First-principles data

Q: What does HSE06 hybrid DFT give for an O vacancy with added 2 H near the interface of amorphous ZrO2 on amorphous SiO2 (1.2 Å into the amorphous ZrO2 from interface 1) (remark: one site in one model; not checked against measurements)?
A: The EB (bound if positive) relative to 2 separate interstitial H atoms at 4.6 Å in a-ZrO2, for EF = E_CBM(a-ZrO2) is -0.29 eV.